First-principles data

## germanium-I, Zn at an interstitial site (Zn$_\text{i}$), using measured cell parameters, net charge +2
r2SCAN results
avg. Bader charge (4 Ge sites, 2.6 Å from defect center): -0.11 e
avg. Bader charge (6 Ge sites, 2.9 Å from defect center): -0.04 e
avg. Bader charge (5 Ge sites, 4.7 Å from defect center): 0.01 e